Task: estimate the hybrid DFT (HSE06) result for a Hf substitutional on Si paired with a B substitutional on Si in low quartz (silica) (remark: the host may rearrange around B_Si–Hf_Si(+1)).
Answer: charge-state transition level (+/0) referenced to the VBM 0.35 eV and charge-state transition level (+/0) under the CBM 7.43 eV